DFT (r2SCAN) predicts that a neutral Au_Sn center in trigonal Zr6AuSn2 [P31m, no. 157] (pure-element reservoirs, 27-atom supercell) has a defect formation energy of 1.00 eV. PET-OMat-S (machine-learned potential) predicts that cubic Mo12Co3Ir [Fm-3, no. 202] has a transverse speed of sound in a polycrystal of 2.931 km/s and an elastic Debye temperature of 399.6 K. DFT (r2SCAN) gives tetragonal TiNb2Sb [P4_2/mmc, no. 131] a lattice constant a of 5.253 Å and a lattice constant c of 5.263 Å. DFT (LDA) predicts that the tetragonal MoNi2Si2 (100) surface [P4/mbm, no. 127] (13.4 Å thick layer) has a work function of 5.40 eV. DFT (r2SCAN) gives the hexagonal close-packed Sn (11-20) surface (6.7 Å thick layer) (remark: doubtful) a density of states within about 0.2 eV of the Fermi level of 0.337 states/eV per atom. DFT (LDA) predicts that a (001)-cut slab of NiAu2Zn2 (ca. 11 Å thick, in the ordered crystal's own setting, outermost Zn sites occupied by Mg) has a work function of 3.22 eV. r2SCAN+SOC predicts that a Mo_Nb center (site 2 of 2) in monoclinic Ti2Si3Nb2C7 [Cm, no. 8] (on 1 of 6 sublattice sites) (remark: doubtful: it includes the strain energy of another functional's geometry) has a substitution energy of 0.98 eV. PET-OMAD-S (machine-learned potential) predicts that an Al_Sn center (site 3 of 3) in monoclinic ordered Sn0.375Ge0.625 [Cm, no. 8] (on 1 of 12 sublattice sites) has a substitution energy of 0.13 eV. hybrid DFT (HSE06) predicts that monoclinic SrTeF6 [C2/m, no. 12] has a lattice constant a of 11.01 Å, a lattice constant b of 6.361 Å, a lattice constant c of 6.353 Å, a density of 3.010 g/cm³, a mean distance to the nearest neighbour of 2.115 Å and a β of the conventional cell of 125.3 °. DFT (r2SCAN) predicts that monoclinic Sc10TaGe5 [C2/m, no. 12] (two dopants in close proximity) has a shortest distance between the two Ta atoms of 2.808 Å. hybrid DFT (HSE06) predicts that the (010) surface of SrCaAuAl [Amm2] (4.4 Å film) (remark: doubtful: it includes the strain energy of another functional's geometry) has a surface energy of 0.56 J/m2. DFT (r2SCAN) gives a neutral v_Fe center (next to 9 Fe and 3 Ni) in monoclinic Fe2CoNi [Cm, no. 8] (cell size N_atoms = 36) a density of states within about 0.4 eV of the Fermi level of 0.894 states/eV per atom, a spin polarisation near the Fermi level of -68.16 %, a net spin moment of the cell of 70.53 μB and a largest spin moment on one atom of 2.927 μB.